When CaNiGe [P21/c] is calculated with r2SCAN, the magnitude of the Ni quadrupole coupling constant is 6.48 MHz, the highest NQR transition frequency for Ni is 3.43 MHz, the EFG Vzz (Ge) is -10.1 ×10²¹ V/m², the EFG asymmetry parameter η at the Ge site is 0.99, the magnitude of the Ge quadrupole coupling constant is 47.9 MHz and the highest NQR transition frequency for Ge is 7.30 MHz.

When tetragonal Mg₅Au₄Ge [No. 123] is calculated with r2SCAN, the K0 is 83 GPa.

When rhombohedral SrCaMg₂Au₄ [No. 166] is calculated with r2SCAN, the average QTAIM charge of Sr is 1.42 e, the average QTAIM charge of Ca is 1.43 e, the average QTAIM charge of Mg is 1.52 e and the average QTAIM charge of Au is -1.47 e.

When monoclinic NaP₂ [No. 12] is calculated with HSE06, the calculated direct band gap is 1.98 eV and the calculated Eg^SOC is 1.41 eV.